Simulation summary

At the transition-state theory on HSE06-D3(BJ)//r²SCAN+rVV10 level, the reaction Mo(CO)6 → Mo(CO)5* + CO at a full inhibitor layer of acetic acid (bound by AcOH + OH* → C2H3O2* + H2O; 5.4 per nm²) on amorphous Al2O3 with 7.2 OH per 100 Å² of surface (cell footprint 1.11 nm², gas pressure set to 10 Pa) (remark: not checked against measurements; a surface atom is drawn up, over an unknown barrier; an unconfirmed saddle; one patch of a glass that a learned potential made; the reference layer relaxed to a lower form; the slab has a lower form; with estimated vibrations) shows a log10 of the net rate per site in s⁻¹ at 150 °C, ignoring competing reactions of -28.0, a log10 of the net rate per site in s⁻¹ at 250 °C, ignoring competing reactions of -22.6 and a log10 of the net rate per site in s⁻¹ at 350 °C, ignoring competing reactions of -18.8. According to PBE0-D3(BJ)/SMD//B3LYP-D4, neutral Si–N hydrolysis of Si(OH)3-NH2 (Si3N4 cluster model) in water (6 additional explicit water molecules, pure water, associative mechanism) (remark: this method missed its lab check) has a ΔG_PC relative to isolated reactants (T = 25 °C) of -44.0 kJ/mol. At the ωB97X-D3(BJ) level, gaseous GeH3(OSiMe3)⁻ (doublet, anion of: (trimethylsiloxy)germane) (remark: the ion is at best metastable) shows a largest ∠H–Ge–O of 162 deg. According to LAK on r²SCAN geometries, an O atom (bonded to 4 In; 3.44 Å from the defect) at interstitial H (charge -1; as H on metal; nearest metals In at 2.0 Å, In at 2.0 Å, In at 2.7 Å, In at 3.1 Å and In at 3.2 Å) in amorphous oxide of In and Zn in the atomic ratio 5:1 (remark: such values missed their lab check; a learned potential made the glass; usually not the lowest form at this charge; includes a lasting rearrangement of the glass) has a ¹⁷O C_Q of -2.23 MHz.